Crystal, Symmetry, Case, Functional, Remark, Substitutional energy [eV]
Zn3Hg4CdS8, P3m1, "substitutional Al on the Zn site (Al_Zn) (site 3 of 3), 1 in 9", DFT (LDA), doubtful: it includes the strain energy of another functional's geometry, -0.01
Nb5Ba2O9, P4/mmm, "substitutional Ag on the Nb site (Ag_Nb) (5-fold site), 1 in 10", PET-OMAD-S (machine-learned potential), -, 3.89
GaInSSe, C2/m, "substitutional P on the S site (P_S), 1 in 6", r2SCAN+D3(BJ), -, 2.16
A15 V3Ir, Pm-3n, "Sb substituting for Ir, 1 in 8", r2SCAN+SOC, -, 1.91
SnTi3C, C2/m, "substitutional vanadium on the Ti site (site 2 of 2), 1 in 18", hybrid DFT (HSE06), -, 0.50
disilicon carbide (Si2C), Cm, "substitutional S on the C site (S_C) (site 1 of 4), 1 in 12", hybrid DFT (HSE06), doubtful: it includes the strain energy of another functional's geometry, 1.26
Ni3Ta, P63/mmc, "substitutional Nb on the Ta site (Nb_Ta), 1 in 6", DFT-PBEsol, -, 0.21
Al3Ga2In2N7, Cm, "substitutional B on the Al site (B_Al) (site 3 of 3), 1 in 6", hybrid DFT (HSE06), doubtful: it includes the strain energy of another functional's geometry, 2.76
Co2MnGe, Fm-3m, "substitutional Au on the Ge site (Au_Ge), 1 in 8", r2SCAN+rVV10, -, 2.20
GeSi5, Amm2, "substitutional Ga on the Ge site (Ga_Ge), 1 in 12", DFT (r2SCAN), -, 0.34
Al6C3N2, R-3m, "substitutional Te on the N site (Te_N), 1 in 8", r2SCAN+D4, -, 6.50
InScS3, Cc, "substitutional Sb on the S site (Sb_S) (next to 2 In and 1 Sc), 1 in 18", r2SCAN+D3(BJ)-ATM, doubtful: it includes the strain energy of another functional's geometry, 2.55
SnS2, R-3m, "Ti substituting for Sn (site 1 of 2), 1 in 12", PET-OMAD-S (machine-learned potential), doubtful: it includes the strain energy of another functional's geometry, -2.18
Zn4CdSeTe4, Cm, "substitutional Hg on the Cd site (Hg_Cd), 1 in 5", MACE-MPA-0 (machine-learned potential), -, 0.75
Ti5Zn2Al, I4/mmm, "Nb substituting for Ti (next to 4 Al and 8 Ti), 1 in 20", hybrid DFT (HSE06), -, 0.08
ferric fluoride (FeF3), I41/amd, "substitutional Pb on the Fe site (Pb_Fe), 1 in 8", hybrid DFT (HSE06), -, 3.17